First-principles data

[r2SCAN+rVV10] Na3Cr2ZrTe6 (C2/m): quadrupole coupling size (Zr) = 1.91 MHz, highest NQR line (Zr) = 0.569 MHz
[DFT-HSE06] trigonal Ge2Sb2S5 (P-3m1): theoretical band gap with spin-orbit coupling = 0.06 eV
[DFT-r2SCAN] HfPdCu (P4/nmm): absorption of a small sphere in water (400 to 700 nm) = 11 μm²/μm³, absorption of a small sphere in water (700 to 1350 nm) = 6.9 μm²/μm³
[r2SCAN+rVV10] monoclinic CuAl2Se3I (Cm): mean Bader charge (Cu) = 0.41 e, mean Bader charge (Al) = 2.20 e, mean Bader charge (Se) = -1.39 e, mean Bader charge (I) = -0.65 e
[DFT-r2SCAN] monoclinic intermetallic Pr4Pd10In21 (C2/m): reflectance (450 nm) = 59 %, reflectance (550 nm) = 60 %, reflectance (633 nm) = 60 %, reflectance (650 nm) = 60 %
[r2SCAN+U+rVV10] monoclinic thallium manganese indium chloride TlMnInCl4 (P2_1/m): mean Bader basin volume (Tl) = 30.6 Å³, mean Bader basin volume (Mn) = 13.3 Å³, mean Bader basin volume (In) = 30.6 Å³, mean Bader basin volume (Cl) = 31.5 Å³
[DFT-r2SCAN] tetragonal intermetallic RuIrGa2 (P4/mmm): resistivity times mean free path along worst axis = 11.1 ×10⁻¹⁶ Ω m²
[DFT-HSE06] triclinic ordered Sr2CuW0.4Mo0.6O6 (P-1): theoretical band gap with spin-orbit coupling = 3.29 eV